With PBEsol, we obtain for ZnMg₃Cu₄Ag (space group Fmm2, #42) a density of states within about 0.2 eV of the Fermi level of 0.288 states/eV per atom.
With v2-sregTM, we obtain for MnCaAsH (space group P4/nmm, #129) a density of states within about 0.2 eV of the Fermi level of 0.394 states/eV per atom, a spin polarisation near the Fermi level of -26.73 % and a largest spin moment on one atom of 1.950 μB.
With MGGAC, we obtain for MnRh (space group Pm-3m) a density of states within about 0.2 eV of the Fermi level of 0.913 states/eV per atom, a mean Fermi velocity of 4.052 10⁵ m/s, a spin polarisation near the Fermi level of 51.06 % and a largest spin moment on one atom of 3.856 μB. Experiment gives MnRh (tetragonal CuAu (L1_0) type, P4/mmm) an ordered moment of 2.3 μB (for Mn, 77 K, neutron diffraction).
Calculations on LaCdIn5 (space group P4/mmm) with WC (remark: doubtful) yield a density of states within about 0.2 eV of the Fermi level of 0.383 states/eV per atom.